Computed values

| Compound | Space group | Theory | Maximum local moment m_max [μ_B] | Magnetization [T] | Energy gain of the FM state over the most stable alternative spin configuration [meV per magnetic atom] |
|---|---|---|---|---|---|
| K3FeO2 | P42/mnm | r2SCAN meta-GGA | 2.50 | 0.00 | -6 |